{"formula": "Al2SnO5", "sg": "Cmcm", "xc": "r2SCAN", "bulk modulus K [GPa]": 187}
{"formula": "monoclinic Bi3MnO7 (bismuth manganese oxide)", "sg": "No. 6", "xc": "r2SCAN+U", "bulk modulus K [GPa]": 94}
{"formula": "rhombohedral ScAl2CON", "sg": "No. 160", "xc": "r2SCAN", "bulk modulus K [GPa]": 193}
{"formula": "orthorhombic Ir-Ga compound IrGa2", "sg": "No. 63", "xc": "r2SCAN", "bulk modulus K [GPa]": 180}
{"formula": "orthorhombic chromium pentafluoride", "sg": "No. 57", "xc": "r2SCAN+U+rVV10", "bulk modulus K [GPa]": 18}
{"formula": "Ca2AlCrO5", "sg": "Ima2", "xc": "r2SCAN", "bulk modulus K [GPa]": 149}
{"formula": "SrAl2As2O7", "sg": "R32", "xc": "r2SCAN", "bulk modulus K [GPa]": 72}
{"formula": "Y2Co2Al", "sg": "Immm", "xc": "r2SCAN", "bulk modulus K [GPa]": 86}
{"formula": "rhombohedral ZnInAsTe", "sg": "No. 160", "xc": "r2SCAN+rVV10", "bulk modulus K [GPa]": 56}
{"formula": "Pd8PbH4", "sg": "I4/mmm", "xc": "r2SCAN", "bulk modulus K [GPa]": 162}
{"formula": "tetragonal Co-Pt compound Co8Pt3", "sg": "No. 139", "xc": "r2SCAN", "bulk modulus K [GPa]": 216}
{"formula": "orthorhombic Ba(H2Se)(SeH)2", "sg": "No. 26", "xc": "r2SCAN+rVV10", "bulk modulus K [GPa]": 20}